Simulation summary

DFT-r2SCAN run on orthorhombic CuSrO2 finished: largest atomic moment = 0.49 μB, magnetisation = 0.00 T, lead of parallel spins over the best other order = -88 meV per magnetic atom